Calculations on substitutional Mn on the Ga site in hexagonal GaN (q = +2, 2 unpaired spins) with DFT-HSE06 (remark: from a small supercell, whose images affect the defect strongly) yield an on-site force constant of Mn (softest direction) of 25.7 eV/Å², an on-site force constant of Mn (intermediate direction) of 27.1 eV/Å² and an on-site force constant of Mn (stiffest direction) of 27.1 eV/Å².